Computed values

Formula, Method, Remark, E_seg relative to the most stable bulk Mo site (negative = bound) [eV]
Ti diffusion along the Σ5 (310)[001] symmetric tilt grain boundary in bcc Mo, r2SCAN meta-GGA, this method missed its lab check, 0.05